compound, space group, system, method, remark, result
Mn_Zr defect in a free-standing 1T-ZrS₂ monolayer, -, -, dielectric-dependent range-separated hybrid r2SCAN, -, maximum stable charge state 2 e; lower limit of the stable charge-state range -2 e
c-boron nitride, -, S atom occupying a N lattice site (S_N), DD-RSH-CAM, a further charge may be stable; this method missed its lab check, most positive stable charge state 1 e; lower limit of the stable charge states 0.00 e
In4AsP3, P-43m, "S on P's site, an ordered alloy", r2SCAN+rVV10 with HSE06 band edges, this method missed its lab check, most positive stable charge state 1 e; lower limit of the stable charge states 0.00 e
zincite (zinc monoxide), -, Au interstitial (Auᵢ), r2SCAN with HSE06 band edges, a lower state may be missing; a further charge may be stable, most positive stable charge state 1 e; lower limit of the stable charge states 0.00 e